Calculated properties

At the OFR2 level, Mg₂AsP₃ (#5) shows a me* of 0.20 m₀.

According to r²SCAN+rVV10, Ge₂STeSe₂ (#8) has a me* of 0.47 m₀.

According to EV93, TlCuAgInCl6 (R3) has a me* of 0.65 m₀.

At the r²SCAN+SOC level, FrInTe₂ (#194) shows a me* of 0.32 m₀.

At the DFT (LDA) level, InGeS₃ (#162) shows a me* of 0.17 m₀.

According to DFT (r2SCAN), AuHg2AlS4 (I-42m) (remark: doubtful: the gap is so narrow that the bands may be inverted) has a me* of 0.08 m₀.

At the AM05 level, RbKNaTaSe₄ (#82) shows a me* of 1.04 m₀.

At the DFT (r2SCAN) level, La₂CF₂ (#164) shows a me* of 0.71 m₀.